According to r2SCAN meta-GGA, the Σ5 (210) symmetric tilt grain boundary about the [001] axis in L12 Al$_{3}$Sc, with Zn substituting for Sc (0.89 solute atoms per nm²) (remark: not checked against measurements) has an energy of segregation from the same kind of site in bulk Al$_{3}$Sc to the most stable site (negative if bound) of -0.98 eV.